bare, unpassivated amorphous Al2O3, surface Al atom (bonded to 4 O; 2.4 Å below the adsorbate-free surface's top heavy atom) beside intact adsorbed BCl3, coverage 0.90 per nm²
functional: HSE06 ΔSCF on r²SCAN+rVV10 geometries
remark: its lab check passed, but had no case like this; one small patch, and a learned potential made the glass; at best metastable, as a reacted form is lower; a bond of the surface opens
core-level Al 2p3/2 binding-energy shift (relative to the substrate's own line): 0.22 eV

AlN(0001), with three F for every four top Al atoms, surface Al atom (bonded to 3 N; 2.0 Å below the adsorbate-free surface's top heavy atom) beside intact adsorbed MoO2Cl2, coverage 1.00 per nm²
functional: PBEsol ΔSCF on r²SCAN+rVV10 geometries
remark: its lab check passed, but had no case like this; the slab has an unscreened polarization field; the slab's own field lowers the top's lines by roughly 0.55 eV against the substrate's; a bond of the surface opens
core-level Al 2p3/2 binding-energy shift (relative to the substrate's own line): 0.69 eV